{"compound": "α-cristobalite SiO2(101) with 4.9 single silanols per nm²", "system": "reaction O-AlCl2* + H2 → O-AlHCl* + HCl (co-reactant's ligand exchange; following O-H* + AlCl3 → O-AlCl2* + HCl; the grafted Al is bonded to one O and one OH of the surface), 1.63 nm² cell", "method": "RPBE//r2SCAN+rVV10", "remark": "not checked against measurements", "energy change on reactant adsorption (adsorbed minus separated) [eV]": 0.00, "E_rxn (non-interacting reactants to non-interacting products) [eV]": 1.35, "reaction energy from isolated reactants to adsorbed products (before desorption) [eV]": 1.24, "energy change on desorption of the product molecule (adsorbed → gas) [eV]": 0.11}